Calculated properties

Compound & System & Functional & H-C distance at the transition state (a bond that the reaction forms) [Å] & Ga-O distance at the transition state (a bond that the reaction forms) [Å] & O-H distance at the transition state (a bond that the reaction breaks) [Å] & Ga-C distance at the transition state (a bond that the reaction breaks) [Å] & Lower bound on the transition state's imaginary frequency [cm-1] \\
\hline
($\bar{1}$11) surface of monoclinic HfO$_2$, hydroxylated with 2.3 terminal and 2.3 bridging OH per nm² & reaction O-GaMe2* + H2O → O-GaMe(OH)* + CH4 (co-reactant's ligand exchange; following O-H* + GaMe3 → O-GaMe2* + CH4; the grafted Ga is bonded to one O and one OH of the surface), in-plane supercell area of 1.31 nm² & r²SCAN+rVV10 & 1.32 & 3.09 & 1.33 & 2.20 & 965 \\